DFT results

At the r2SCAN+rVV10 level, PdPtIn2 (space group Fm-3m) shows an incompressibility of 157 GPa.
According to r2SCAN+rVV10, Tl2ThTe3 (space group P63/mcm) has an incompressibility of 31 GPa.
At the r²SCAN level, Sc2Ru (space group I4/mmm) shows an incompressibility of 87 GPa.
According to r²SCAN, Y5Ni2Au3Pb5 (space group Imm2) has an incompressibility of 80 GPa.
At the r²SCAN level, Ra3(AsO4)2 (space group P-3m1) shows an incompressibility of 50 GPa.
At the r2SCAN+rVV10 level, HgZn4SeS4 (space group I-4) shows an incompressibility of 74 GPa.
At the r²SCAN level, La2CrO6 (space group C2/c) shows an incompressibility of 109 GPa.
According to r²SCAN, CsGaTiGeO6 (space group C2) has an incompressibility of 13 GPa.
At the r²SCAN level, Ag15Hg(AsO4)(SO4)3Te4 (space group R3) shows an incompressibility of 45 GPa.
According to r2SCAN+rVV10, CuBe2AlTe4 (space group Pmn21) has an incompressibility of 60 GPa.
According to r²SCAN, K2MoO3(SO4) (space group Cc) has an incompressibility of 24 GPa.
At the r2SCAN+rVV10 level, rhombohedral perovskite HgTiO3 (space group R3c) shows an incompressibility of 168 GPa.
According to r²SCAN, Cs2RbSc9Hf6N18 (space group P-31m) has an incompressibility of 167 GPa.
According to GGA-PBEsol, Y2TeSe (space group R3m) has an incompressibility of 77 GPa.
According to r2SCAN+rVV10, KAgTe (space group P63/mmc) has an incompressibility of 29 GPa.
At the r²SCAN level, Sc6ReN8 (space group Fm-3m) shows an incompressibility of 199 GPa.
At the r2SCAN+rVV10 level, TlInP2 (space group I-42d) shows an incompressibility of 64 GPa.
At the r²SCAN level, κ-Co3AlC (space group Pm-3m) shows an incompressibility of 223 GPa.
According to r2SCAN+rVV10, Mg2GaSbO6 (space group R3) has an incompressibility of 174 GPa.
According to r2SCAN+rVV10, Na16Hg3Te8 (space group I4/mmm) has an incompressibility of 23 GPa.
At the r2SCAN+U level, La2CeNiO6 (space group P4/mmm) shows an incompressibility of 151 GPa.
At the r²SCAN level, Zr2Cu2GeSi (space group P21/m) shows an incompressibility of 150 GPa.
According to r²SCAN, Co3Ir (space group P2/c) has an incompressibility of 240 GPa.
According to r²SCAN, KGaH3 (space group P21/c) has an incompressibility of 14 GPa.
According to r2SCAN+rVV10, BaHgTe2 (space group Pa-3) has an incompressibility of 19 GPa.
At the r2SCAN+rVV10 level, MgCdZnTeO6 (space group Pna21) shows an incompressibility of 143 GPa.
At the r2SCAN+D4 level, Zn2NCl (space group P-3m1) shows an incompressibility of 45 GPa.
At the r2SCAN+D4 level, Te3S2O15 (space group P-1) shows an incompressibility of 45 GPa.
According to r2SCAN+rVV10, Rh2InP2 (space group I4/mmm) has an incompressibility of 68 GPa.
At the r²SCAN level, SrAg2O2 (space group I41/amd) shows an incompressibility of 75 GPa.
At the GGA-PBEsol level, ZrCoSi (space group P-62m) shows an incompressibility of 187 GPa.
At the r²SCAN level, Cu3AuZn2 (space group C2/m) shows an incompressibility of 141 GPa.